Formula & Space group & System & Functional & Result & experimental value \\
\hline
ordered Ga0.25Al0.75N & I-42m & - & r2SCAN & E_f -1.37 eV per atom & - \\
cubic perovskite NbSrO3 & Pm-3m & wavelength: 1064, mass: 1.27 & PBEsol bands without spin & intraband plasma frequency ωp calculated from the electronic bands 4.27 eV; plasma edge position calculated from the electronic bands 1.94 eV; real part of the dielectric function at 1064 nm from the band structure -9.2; ε″ (1064 nm, band-structure calculation) 1.2 & - \\
MnLiPO4 & Pna21 & - & r2SCAN & crystal density 2.96 g cm⁻³; decomposition energy ΔEd (compound minus competing phases) 29 meV/atom; E_coh 5.20 eV per atom & MnLiPO4 (lithiophilite, Pnma): density = 3.5 g/cm³ \\
tetragonal perovskite NbKO3 & - & - & r2SCAN & cost of alternating chains (X) in r2SCAN 1.58 eV/Å²; cost of alternating along a chain (X) in r2SCAN 43.4 eV/Å²; least force constant against tilts in r2SCAN 1.38 eV/Å² for each anion that moves & - \\
ordered In0.75Ga0.25P & P-43m & gap: own, wavelength: 589 & r2SCAN & optical absorption coefficient α at 589 nm 5.76 per μm; theoretical Kane energy parameter of the lowest vertical band-to-band transition 12.88 eV & - \\
GaSb & - & inversion: 0.86, field: 1.5 & Kwant & quantum tunnelling current density J_tun 133.2 kA/cm² & - \\
perovskite KNiF3 & Pm-3m & - & r2SCAN & average volume per atom 12.9 Å³/atom & - \\
MgZn2O3 & Imm2 & - & r2SCAN & Fröhlich coupling constant for electrons 0.99; large electron polaron binding energy 74.0 meV; dimensionless Fröhlich parameter α (holes) 2.61; large hole polaron binding energy 200.2 meV; ε∞ (polaron model input) 3.70; static dielectric constant used in the polaron calculation 7.6 & - \\
ordered GaAs0.75P0.25 & P-43m & thickness: 1500, lifetime: 10 & a simulation of the tandem cell & FF of the top cell 88 % & - \\
ZnO & - & - & r2SCAN & vibrations' share of the magnesium compound's zinc blende above its rock salt, at 1000 K -18 meV per formula unit; vibrations' share of the host's rock salt above its zinc blende, at 1000 K -47 meV per formula unit & - \\
rhombohedral MnNiLa2O6 & R-3 & - & r2SCAN & average volume per atom 11.5 Å³/atom & - \\
FeNiLaCaO6 & Pc & - & r2SCAN & crystal density 5.90 g cm⁻³; E_coh 5.63 eV per atom & - \\
β-Sn & - & - & r2SCAN & E_f 0.13 eV per atom & Sn (grey tin, Fd-3m): formation enthalpy = -2.09 kJ/mol (298 K, relative to white tin) \\
BiNa2Rb & Fm-3m & - & r2SCAN+rVV10 & theoretical minimum direct band gap 0.57 eV & - \\
BiNa2K & Fm-3m & - & r2SCAN+rVV10 & crystal density 4.10 g cm⁻³; E_coh 1.96 eV per atom & - \\
Zn3BeTe4 & P-43m & - & r2SCAN & crystal density 5.50 g cm⁻³; decomposition energy ΔEd (compound minus competing phases) 12 meV/atom; E_coh 2.69 eV per atom & - \\
PdRbF3 & Pm-3m & - & Exact exchange alone, on PBE+U's orbitals & J1 (EXX only, AFM positive) -32.17 meV & - \\
MnLiSiO4 & P212121 & - & r2SCAN & theoretical minimum direct band gap 1.43 eV & - \\
Mo4SrNa3O12 & Im-3m & - & r2SCAN & crystal density 5.15 g cm⁻³; decomposition energy ΔEd (compound minus competing phases) 22 meV/atom; E_coh 5.40 eV per atom; electronic density of states at the Fermi level N(EF) 0.25 per eV per atom & - \\
BiPb3 & Pm-3m & - & r2SCAN & net magnetic moment μ 0.00 Bohr magnetons per atom & - \\
rutile GeO2 & - & - & HSE06's form & Koopmans-tuned HF exchange admixture 33.5 %; level of the hole's orbital when empty less that when filled, in HSE06 -0.79 eV & - \\
rhombohedral perovskite CsGeBr3 & - & - & r2SCAN & cost of alternating chains (X) in r2SCAN 0.26 eV/Å²; cost of alternating along a chain (X) in r2SCAN 6.4 eV/Å²; least force constant against tilts in r2SCAN 0.21 eV/Å² for each anion that moves & - \\
monoclinic Ga2O3 & - & - & r2SCAN & electron effective mass m* 0.27 m_0 & electron mass = 0.28 m_e (β) \\
ordered Mg0.75Zn0.25O & Pm-3m & start: r²SCAN & G0W0@r2SCAN & lowest direct r2SCAN+G0W0 bandgap 6.37 eV; ΔEg (direct minus fundamental, G0W0 from r²SCAN) 1.28 eV & - \\
rhombohedral CsGeCl3 & - & kelvin: 350 & dynamics in feram & ferroelectric Curie temperature TC from feram molecular dynamics 634 K; spontaneous polarization Ps at 350 K from feram 31.0 μC/cm² & - \\
FeLiPO4 & Pnma & element: Li & r2SCAN & mean binding energy of lithium in the compound 2.89 eV per atom; mean deinsertion voltage from the starting composition to the Li-free host 2.89 V; relative volume increase over the lattice with all lithium extracted 4.5 % & - \\
MgO & Fm-3m & - & r2SCAN & theoretical VBM–CBM gap 5.68 eV & band gap = 7.7 eV (approximate) \\
MoKO3 & Pm-3m & wavelength: 1064, diameter: 100, height: 30 & FDTD & absorption cross section normalized to the geometric cross section at 1064 nm 4.59; spectral position of the disk resonance 1096 nm; Q_abs of the disk at its resonance wavelength 5.25 & - \\
EuLiN & P42/mmc & - & r2SCAN & E_f -0.77 eV per atom & - \\
half-Heusler CdLiSb & - & - & r2SCAN+rVV10 & theoretical VBM–CBM gap 0.81 eV & - \\
cubic SrVO3 & Pm-3m & - & r2SCAN & largest site-resolved magnetic moment 0.82 μ_B; μ0M 0.21 T; unsigned degree of spin polarisation at EF 99 %; energy gain of the FM state over the most stable alternative spin configuration 4 meV per magnetic atom & - \\
GaP & - & gap: name G₀W₀ from r²SCAN gap 2.419 direct_gap 2.902, wavelength: 589 & Independent particles on r2SCAN's bands & photon energy at α = 1 × 10⁴ cm⁻¹ 2.94 eV; static refractive index in the independent-particle approximation 2.95 & refractive index = 3.452 (zinc blende, at 545 nm) \\